First-principles data

1. cubic YIrH3 in #221: r2SCAN, intrinsic part, bands filled at 300 K spin Hall conductivity in r2SCAN 195 ħ/e S/cm, spin Hall conductivity in r2SCAN with the spin along its own flow 0 ħ/e S/cm